Crystal & Symmetry & Theory & net magnetic moment excluding Ho 4f moments [μB per formula unit] \\
\hline
HoGdCs2Se4 & P-3m1, No. 164 & r2SCAN+rVV10 & 0.00 \\